Crystal  Symmetry  Theory  Result
LaCu3P2  C2/m  r2SCAN  interband ε2 (3 eV) 14; interband ε2 (5 eV) 8.5
Ca3In2Sn3  Cmcm, no. 63  r2SCAN  interband ε2 (3 eV) 14; interband ε2 (5 eV) 4.9
Hf3Pt12Sn  P4/mmm, no. 123  r2SCAN  interband ε2 (0.5 eV) 12; interband ε2 (0.75 eV) 14; interband ε2 (1 eV) 17; interband ε2 (1.25 eV) 25; interband ε2 (1.5 eV) 32; interband ε2 (2 eV) 38
LaPtAuIn2  P4/nmm, no. 129  r2SCAN  interband ε2 (3 eV) 8.7; interband ε2 (5 eV) 6.7